## MgVO2 (C2/m), Sr substituting for Mg, 1 in 8
DFT (r2SCAN) results
lattice constant a: 5.181 Å
lattice constant b: 3.083 Å
lattice constant c: 5.340 Å
mean distance from the doped site to its 6 nearest neighbours: 2.320 Å
change in volume per atom: 4.998 %

## AsPd₄ (P-42₁c), (101) facet, 7.6 Å thick layer
WC results
remark: doubtful: it includes the strain energy of another functional's geometry
surface energy: 1.59 J/m²

## As₃Au₆Cs₂Rb₄Sb (Pm)
DFT (r2SCAN) results
median energy of the optical transitions: 3.536 eV

## S₈V₅ (C2/m), point defect Au_V (site 1 of 3), site fraction 1/10
MACE-MPA-0 (machine-learned potential) results
substitution energy: 2.77 eV

## Ba₈Hg₃O₁₂Zn (P1)
DFT (PBEsol) results
energy of mixing from Ba2ZnO3 and Ba2HgO3 in the C2/c structure: 5.351 meV/atom

## MgZn4O5 (Immm), Ag substituting for Zn (site 2 of 2), 1 in 20
hybrid DFT (HSE06) results
lattice constant a: 3.039 Å
lattice constant b: 4.242 Å
lattice constant c: 15.19 Å
mean distance from the doped site to its 6 nearest neighbours: 2.252 Å
change in volume per atom: 1.246 %

## As₂Se₅ (Fdd2), point defect I_Se (next to 1 As and 1 Se), site fraction 1/20
PBEsol+D3 results
remark: doubtful
net spin moment of the cell: 0.495 μB
largest spin moment on one atom: 0.105 μB

## Cm₃CdO₄ (R-3m), neutral point defect Vac_Cd, supercell of 32 atoms
PBEsol+U results
remark: doubtful
density of states within about 0.4 eV of the Fermi level: 0.274 states/eV per atom
spin polarisation near the Fermi level: -1.86 %